| Formula | System | Theory | Remark | Result |
|---|---|---|---|---|
| β-Si3N4(10-10) with 4.5 × 10¹⁴ NH2/cm² and 4.5 × 10¹⁴ NH/cm² | etch step (*N)3Si(NH2) + HF(g) + H2O(g) → (*N)3SiF + H2O(g) + NH3(g) (HF replacing NH2, with H2O as the proton's relay), 1.32 nm² cell | HSE06-D3(BJ)//r2SCAN+rVV10 with a CCSD(T) cluster correction | r2SCAN+rVV10 missed its lab check on barriers; a proton is already shared or passed in the adsorbed state | E_a (from the adsorbed state) 0.86 eV |
| (101) surface of α-cristobalite SiO2 with 4.9 Q³ silanols per nm² | reaction O-Al(iBu)2* + H → O-Al(iBu)* + isobutane (ligand's removal by a hydrogen atom; following O-H* + Al(iBu)3 → O-Al(iBu)2* + isobutane; the grafted Al is bonded to one O and one OH of the surface), 1.63 nm² cell | RPBE//r2SCAN+rVV10 | not checked against measurements; a lower path may exist | activation energy E_a measured from the adsorbed state 0.52 eV; energy of the transition state with respect to the infinitely separated reactants 0.60 eV; reverse barrier from the adsorbed products 1.98 eV; overall E_a (max. rise from any state to a later state, incl. desorption) 0.60 eV |
| bare (110) face of InP | reaction In(CH3)3(g) → In(CH3)2* + CH3* (dissociative adsorption; In(CH3)2 goes to the P atom and CH3 to the In atom) at two top atoms that face each other across a trough (bare In and bare P), 1.47 nm² cell | HSE06-D3(BJ)//r2SCAN+rVV10 | r2SCAN+rVV10 missed its lab check on barriers; a barrierless path may exist; a higher saddle may lie on the way; a lower path may exist; the saddle covers only a later part of the step; the saddle may be that of another motion | activation barrier from the start of the path 0.16 eV; energy of the transition state with respect to the infinitely separated reactants -1.46 eV |
| amorphous InGaZnO4 with 6.9 OH/nm² | reaction O-Hf(NMe2)3* + H2O → O-Hf(NMe2)2(OH)* + HNMe2 (co-reactant's ligand exchange; following O-H* + Hf(NMe2)4 → O-Hf(NMe2)3* + HNMe2; the grafted Hf is bonded to one O and one OH of the surface), 1.16 nm² cell | HSE06-D3(BJ)//r2SCAN+rVV10 | r2SCAN+rVV10 missed its lab check on barriers; a barrierless path may exist; a higher saddle may lie on the way; one patch of a glass that a learned potential made; other bonds change too; the saddle covers only a later part of the step | activation energy (largest minimum-to-saddle rise) 0.16 eV |
| Ge(111) with a monolayer of H (one on each outermost Ge atom) | etch step (*Ge)3GeCl + Cl2(g) → (*Ge)2GeCl2 + *GeCl (Cl2 breaking the Ge-Ge back bond), 1.25 nm² cell | RPBE//r2SCAN+rVV10 | r2SCAN+rVV10 missed its lab check on barriers; a lower path may exist | E_a (from the adsorbed state) 0.88 eV; E_TS (relative to separated reactants) 0.96 eV; overall activation energy (maximum energy increase from any state to any subsequent state) 0.96 eV |
| diamond(100)-(2×1), with one H on each dimer atom | etch step (*C)2(*CH)CH + HF(g) → (*C)2CHF + *CH2 (HF breaking the C-C dimer bond), 1.01 nm² cell | rev-vdW-DF2//r2SCAN+rVV10 | r2SCAN+rVV10 missed its lab check on barriers | E_a (from the adsorbed state) 2.56 eV; E_TS (relative to separated reactants) 2.43 eV; reverse activation energy 0.91 eV |
| F/Si(100)-(2×1) with F-Si-Si-F dimers | etch step (*Si)2(*SiF)Si• + SF4(g) → (*Si)2(*SiF)SiF + SF3(g) (the dangling bond taking F from SF4), 1.18 nm² cell | HSE06-D3(BJ)//r2SCAN+rVV10 | this method missed its lab check on barriers; semilocal DFT tends to lower or remove radicals' barriers | E_a (from the adsorbed state) 0.31 eV; E_TS (relative to separated reactants) 0.06 eV; reverse activation energy from an intermediate 1.92 eV |
| bare (110) facet of GaP | etch step (*Cl)(*PCl)GaCl2 → the surface without it + GaCl3(g) (GaCl3 leaving; once the site has reacted with 3 Cl2), 1.25 nm² cell | r2SCAN+rVV10 | not checked against measurements; no saddle was found | reaction barrier 1.26 eV; overall activation barrier including product desorption (maximum energy increase from any state to a subsequent one) 1.26 eV |